VASP (PBEsol) gives a crystal of WSe2 grown at anion share 0.25 and a temperature of 1025 °C, with arsenic doping of 10^17.5 per cm³ (remark: an upper limit) a log10 of the compensating charge density in cm⁻³ of 12.